SrPb2Sn3O6, sheet by PET-OMat-S (machine-learned potential) (remark: doubtful: the cell and its end members may not have kept one structure) → energy of mixing from PbSnO2 and SrSnO2 as such sheets -16.73 meV/atom